First-principles data

We ran HSE06 hybrid DFT on a Si-site vacancy near SiO2 on Si(001), model #3 (4.8 Å into the Si from interface 2, at a site bonded to 4 Si) (remark: one site in one model; a nearby site is lower; a lower state of another sort isn't counted; not converged with the cell's size; this method missed its lab check) and found that its vertical level above valence band of Si (charge +1 to 0) is 0.28 eV, its relaxation energy after the vertical transition (charge +1 to 0) is 0.26 eV and its mass-weighted displacement ΔQ between the charge states (+1/0) is 5.9 amu^½ Å. We ran HSE06 hybrid DFT on a near-interfacial V_Si center in a Si4O5N2-on-Si(001) stack (5.0 Å into the Si from interface 2, at a site bonded to 4 Si) (remark: one site in one model; the defect moves or rebonds away from this site; a nearby site is lower; a lower state of another sort isn't counted; this method missed its lab check; includes rebonding) and found that its vertical level above valence band of Si (charge 0 to -1) is 1.34 eV, its vertical level above valence band of Si (charge -1 to 0) is 1.05 eV and its mass-weighted displacement ΔQ between the charge states (0/-1) is 13.0 amu^½ Å. When a Si dangling bond (backed by two Si and one O) near the interface of HfO2/SiO2 on Si(001) (model 2) (0.6 Å into the Si from interface 4, the lower (001) face of Si against SiO2) is calculated with HSE06 hybrid DFT (remark: one site in one model; this method failed its lab check), the vertical level above valence band of Si (charge +1 to 0) is 0.67 eV, the relaxation energy after the vertical transition (charge +1 to 0) is 0.48 eV and the mass-weighted displacement ΔQ between the charge states (+1/0) is 3.1 amu^½ Å. We ran HSE06 hybrid DFT on vacant O site near the junction of HfO2 with the (001) surface of Si (2.7 Å into the amorphous HfO2 from interface 1, the upper (001) face of Si against HfO2, at a site bonded to 3 Hf) (remark: one site in one model; one charge is only metastable; a nearby site is lower; a lower state of another sort isn't counted; not converged with the cell's size; a lower structure may be missing; this method missed its lab check; includes rebonding) and found that its vertical level above valence band of Si (charge +1 to +2) is 0.46 eV, its relaxation energy after the vertical transition (charge +1 to +2) is 1.17 eV and its mass-weighted displacement ΔQ between the charge states (+2/+1) is 15.3 amu^½ Å.